The band of the Si-H stretch of SiH3 bonded to Si (one mode per cell) at the reacting site after the step Si2H6(g) → SiH3* + SiH3* (at two bonded surface atoms (bare Si and bare Ge)) on H/Si(110) (H-capped everywhere but the reacting site) (1.3 nm² supercell) was studied in rev-vdW-DF2 (remark: not checked against measurements; the product may have lower forms), where its integrated IR absorption intensity per cell, polarised along the surface normal equals 0.1 km/mol.
the reaction (MeCp)* → cyclo[C(CH2)CHCHCHCH]* + H* on Hf/N-terminated HfN(100) was studied in harmonic transition-state theory on optB88-vdW//rev-vdW-DF2 (remark: the same calculation in rev-vdW-DF2 missed its lab check on barriers), where its decadic logarithm of the forward rate coefficient in s⁻¹ at 200 °C equals 2.1, its decadic logarithm of the forward rate coefficient in s⁻¹ at 300 °C equals 3.9, its decadic logarithm of the forward rate coefficient in s⁻¹ at 400 °C equals 5.1 and its common logarithm of the rate constant of the back reaction in s⁻¹ per site, at 300 °C and unit coverages equals -1.1.